Computed values

## CaCuGa2Pd(100) surface (No. 119), 4.2 Å thick
r2SCAN meta-GGA results
specific surface energy: 1.05 J/m²

## B4Mn2Mo(100) surface (No. 71), 6.0 Å thick
DFT (PBEsol) results
specific surface energy: 3.44 J/m²

## Mo6Ta(100) surface (No. 139), 6.3 Å thick
HSE06 hybrid DFT results
remark: doubtful: it includes the strain energy of another functional's geometry
specific surface energy: 3.71 J/m²

## Sc5C (R-3m), (11-20) surface, 9.8 Å film
r2SCAN meta-GGA results
specific surface energy: 1.53 J/m²